DFT results

r2SCAN gives La2Ag4InSn3 (P-4m2) a cell volume per atom of 24.5 Å³/atom.
r2SCAN gives TmAgHfS4 (Imma) a cell volume per atom of 23.0 Å³/atom.
r2SCAN gives LaZr2Ga2 (I4/mmm) a cell volume per atom of 24.0 Å³/atom.
r²SCAN+rVV10 gives Sr2NiCuSb2 (P-6m2) a cell volume per atom of 25.4 Å³/atom.